Computed values

- interstitial H in amorphous In-Ga-Mg oxide (In:Ga:Mg = 1:1:1), mean over samples: r2SCAN + transition-state theory (remark: a learned potential made the glass; the activation energy is too high, to judge by measurements on In-Ga-Zn oxides) activation energy of diffusion for the defect in the +1 charge state, 100–400 °C 1.34 eV